ThTc₂Si₂ (thorium technetium silicide) [I4/mmm, tetragonal] / r2SCAN, from the optical spectrum / Drude plasma frequency: 4.43 eV
MoMn₂B₄ (molybdenum manganese boride) [Immm, orthorhombic] / r2SCAN, from the optical spectrum / Drude plasma frequency: 4.61 eV
Sc₃PdGa₃ intermetallic [C2/m, monoclinic] / r2SCAN, from the optical spectrum / Drude plasma frequency: 2.82 eV
Y₂Cu₂In intermetallic [P4/mbm, tetragonal] / r2SCAN, from the optical spectrum / Drude plasma frequency: 4.01 eV
La₃BiO₂ (lanthanum bismuth oxide) [I4/mmm, tetragonal] / r2SCAN, from the optical spectrum / Drude plasma frequency: 3.51 eV
NiCu₇ intermetallic [Fm3̄m, cubic] / r2SCAN, from the optical spectrum / Drude plasma frequency: 6.33 eV
TiPtZn₂ intermetallic [Fm3̄m, cubic] / r2SCAN, from the optical spectrum / Drude plasma frequency: 2.90 eV
RaY₂O₂ (radium yttrium oxide) [I4/mmm, tetragonal] / r2SCAN+rVV10, from the optical spectrum / Drude plasma frequency: 1.79 eV
GeNbTe6 [C2/m] / r2SCAN+rVV10, from the optical spectrum / Drude plasma frequency: 2.25 eV
NiRhGe (nickel rhodium germanide) [Pnma, orthorhombic] / r2SCAN+rVV10, from the optical spectrum / Drude plasma frequency: 2.74 eV
Sc₄Co₃Ru intermetallic [P4/mmm, tetragonal] / r2SCAN, from the optical spectrum / Drude plasma frequency: 2.99 eV
Ho₃Mg₈ intermetallic [R3̄m, rhombohedral] / r2SCAN+rVV10, from the optical spectrum / Drude plasma frequency: 3.48 eV